HSE06 hybrid DFT predicts that the (001) ScPd₄Au₅ surface (P1̄, #2) (film 6.1 angstroms in thickness) has a work function of 4.98 eV.

DFT (PBEsol) gives the (112̄0) Au₃In₃Sb surface (R3̄, #148) (film 8.3 angstroms in thickness) a work function of 4.31 eV.

r2SCAN meta-GGA gives the (010) La₅AuSn₂ surface (Pbam, #55) (film 12.8 angstroms in thickness) a work function of 2.38 eV.

HSEsol gives the (100) YbCuAs₂ surface (P4/nmm, #129) (film 9.7 angstroms in thickness) a work function of 4.52 eV.

HSE06 hybrid DFT gives the (110) LaNiAu₂ surface (Cmcm, #63) (film 11.5 angstroms in thickness) a work function of 4.25 eV.

HISS gives the (101̄0) tin arsenide surface (P6₃/mmc, #194) (film 3.4 angstroms in thickness) (remark: doubtful) a work function of 4.76 eV.

DFT (PBEsol) gives an ultrathin sheet of Ge₂Si₃C₅ (remark: doubtful) a work function of 4.46 eV.

DFT-LDA gives a (001)-oriented film of HfTaSi (about 7 Å thick, orientation given in the ordered crystal's axes, with titanium in place of the outermost hafnium) a work function of 4.14 eV.